First-principles data

short-circuited IrO2(100)/HfO2(001)/IrO2(100) capacitor with a polar Pca2_1 film and O-terminated electrodes, 8 cation planes thick, rutile IrO2 strained to fit the film, abrupt single-domain model, polarization counted from cubic fluorite, at the interface that the polarization points toward
functional: r²SCAN+rVV10
remark: not checked against measurements; the electrode is strained by up to 5.1%; the film became distorted at an interface; the film reconstructed here
2D density of Hf(film)···Ir(electrode) close contacts: 14.0 per nm²
minimum distance between Hf in the film and Ir in the electrode: 2.68 Å
average Hf–Ir contact length (Hf in the film, Ir in the electrode): 3.24 Å

polar o-phase (Pca21) Hf0.5Zr0.5O2 (001) layer between two grounded Ir (001) contacts, 8 cation planes thick, ordered alloy, fcc Ir strained to fit the film, abrupt single-domain model, polarization counted from cubic fluorite, at the interface that the polarization points away from
functional: r²SCAN+rVV10
remark: not checked against measurements; the electrode is strained by up to 7.4%; an electrode reconstructed
2D density of Hf(film)···Ir(electrode) close contacts: 11.4 per nm²
minimum distance between Hf in the film and Ir in the electrode: 3.48 Å
average Hf–Ir contact length (Hf in the film, Ir in the electrode): 3.62 Å